First-principles data

| Formula | Space group | Case | Functional | Remark | Result |
|---|---|---|---|---|---|
| BaMnSO | P2_1/m | - | DFT-PBEsol | doubtful: two programs disagree under PBEsol | largest spin moment on one atom 3.436 μB |
| NaTbO2 | I4_1/amd | +1% equibiaxial strain in (001), other strain components zero | DFT-HSE06 | - | largest spin moment on one atom 5.883 μB |
| Rb2MnI4 | I4/mmm | - | DFT (LDA) | - | largest spin moment on one atom 4.646 μB |
| BaInFeF6 | P3m1 | - | DFT-r2SCAN | - | largest spin moment on one atom 4.143 μB |
| ZnCrF6 | R-3 | +2.4% strain along the [0001] axis, no transverse cell relaxation | DFT-HSE06 | - | largest spin moment on one atom 1.738 μB; energy relative to the unstrained cell 1.906 meV/atom; uniaxial stress, positive in tension 1.994 GPa |
| MnHg3Se4 | P-42m | - | DFT-HSE06 | - | largest spin moment on one atom 4.465 μB |
| Ba2V3O9 | P2_1 | under uniaxial strain of +2.25% in the [001] direction | PBEsol+U | - | largest spin moment on one atom 1.006 μB |
| SrMoF6 | I4/m | under uniaxial strain of +2% in the [110] direction | DFT-HSE06 | - | largest spin moment on one atom 1.737 μB |
| MnV2S4 | P-1 | - | DFT-PBEsol | not the ground state; doubtful | largest spin moment on one atom 2.775 μB |
| Mn2Ge2STe3 | R3m | - | PBEsol+SOC | not the ground state | largest spin moment on one atom 4.316 μB; largest orbital moment on one atom, in size 0.036 μB |
| MoCl3 (molybdenum(III) chloride) | R-3c | - | DFT (LDA) | not the ground state; doubtful: a missing or small moment may come from starting with too little spin, or none | largest spin moment on one atom 0.000 μB |
| CaMnF6 | R-3 | -4.5% uniaxial strain along [0001], other dimensions held | DFT-r2SCAN | - | largest spin moment on one atom 2.564 μB; energy relative to the unstrained cell 4.954 meV/atom; uniaxial stress, positive in tension -2.647 GPa |
| MnTa2O6 (manganese(II) tantalate) | C2/m | - | r²SCAN50 | - | largest spin moment on one atom 4.682 μB |
| MgMnC2O6 | R-3 | -0.5% biaxial strain in the (10-10) plane | DFT-r2SCAN | - | largest spin moment on one atom 4.447 μB; energy relative to the unstrained cell 0.314 meV/atom; mean in-plane stress, positive in tension -1.041 GPa |
| NbV2S6 | R-3 | - | HSEsol | - | largest spin moment on one atom 1.437 μB |
| MgVI4 | R-3m | +3.6% strain along the [11-20] axis, no transverse cell relaxation | rVV10 | - | largest spin moment on one atom 2.792 μB; energy relative to the unstrained cell 6.734 meV/atom; uniaxial stress, positive in tension 1.722 GPa |